## TaSb3O8 in Pc, No. 7
r²SCAN results
K0: 91 GPa

## In2ZnGeP4 in I-42m, No. 121
r2SCAN+rVV10 results
K0: 77 GPa

## Cd4HgO5 in I4/m, No. 87
r²SCAN results
K0: 146 GPa

## LiMn2P3O11 in C2, No. 5
r²SCAN results
K0: 73 GPa